r2SCAN predicts that monoclinic Nb2Pd5Pt5 [C2/m, no. 12] has a real part ε1 of the complex permittivity for 633 nm light of 0.52 and an imaginary permittivity ε″ at 633 nm of 37. r2SCAN predicts that LaNiC [P-1] has an imaginary part of the dielectric constant due to interband transitions at 3 eV of 11 and an imaginary part of the dielectric constant due to interband transitions at 5 eV of 5.6.